- isolated neutral Ca–Pd diatomic system, lowest electronic state found, classical scattering by the repulsive part of the potential, by centre-of-mass energy: scalar-relativistic PBE0 (remark: not checked against measurements) transport cross section at 100 eV 3.85 Å², transport cross section at 300 eV 2.42 Å², transport cross section at 1000 eV 1.34 Å², transport cross section at 3000 eV 0.673 Å²
- an isolated pair of neutral S and Kr atoms, lowest electronic state found, classical scattering by the repulsive part of the potential, by centre-of-mass energy: scalar-relativistic PBE0 (remark: not checked against measurements) transport cross section at 100 eV 3.96 Å², transport cross section at 300 eV 2.32 Å², transport cross section at 1000 eV 1.11 Å², transport cross section at 3000 eV 0.523 Å²
- isolated neutral Cs–Ta diatomic system, lowest electronic state found, classical scattering by the repulsive part of the potential, by centre-of-mass energy: scalar-relativistic PBE0 (remark: not checked against measurements) transport cross section at 100 eV 5.95 Å², transport cross section at 300 eV 3.80 Å², transport cross section at 1000 eV 2.15 Å², transport cross section at 3000 eV 1.20 Å²
- isolated neutral Be–Pd diatomic system, lowest electronic state found, classical scattering by the repulsive part of the potential, by centre-of-mass energy: scalar-relativistic Hartree-Fock (remark: not checked against measurements) transport cross section at 100 eV 2.21 Å², transport cross section at 300 eV 1.23 Å², transport cross section at 1000 eV 0.545 Å², transport cross section at 3000 eV 0.230 Å²